DFT results

hexagonal Ti5AlSb3 in P63/mcm / r²SCAN / calculated band gap 0.0 eV